(100) face of germanium in the 2×1 reconstruction, with each dimer passivated by one OH and one H and OH confined to one side of the row, etch step (*Ge)2(*GeH)Ge(OH) + HF(g) + HF(g) → (*Ge)2GeF(OH) + *GeH2 + HF(g) (HF breaking the Ge-Ge dimer bond, with a second HF as the proton's relay), Ge centre, initial d(Ge–O) = 1.80 Å, d(Ge–Ge) = 2.44, 2.45, 2.51 Å, breaking the bond initially 2.51 Å long, 1.28 nm² cell; transition-state theory on r2SCAN+rVV10 (remark: this method missed its lab check on barriers; the relay never takes the proton); log10 of the rate constant of crossing the barrier in s⁻¹ (from the adsorbed state, 25 °C): -15.0; log10 of the rate constant of crossing the barrier in s⁻¹ (from the adsorbed state, 250 °C): -2.6; log10 of the rate constant of crossing the barrier in s⁻¹ (from the adsorbed state, 600 °C): 4.1
zinc-blende ZnS (#216), Sr incorporated on the Zn sublattice; r2SCAN; Bader charge of the Sr atom (defect charge 0): 1.48 e
bcc Mo symmetric tilt Σ9 (221)/[1-10] GB with Ir solute, solute swapped for a Mo atom 0.8 Å from the plane of the boundary, one per 0.89 nm² of boundary area; r2SCAN (remark: this method missed its lab check); segregation energy from a substitutional site in bulk Mo (negative if bound): -1.64 eV
m-HfO2, Y incorporated on the Hf sublattice paired with W incorporated on the Hf sublattice, charge 0, spin 1/2, about C1 symmetry, nucleus: Hf with 7 O at 2.04 to 2.33 Å, 3.42 Å from the atom with the most spin; r2SCAN on HSE06 geometries (remark: hardly checked against measurements for such a metal; the isotropic part lacks core polarization); isotropic ¹⁷⁷Hf hyperfine coupling a: 6.18 MHz; axial ¹⁷⁷Hf hyperfine coupling b (A∥ = a + 2b): 0.72 MHz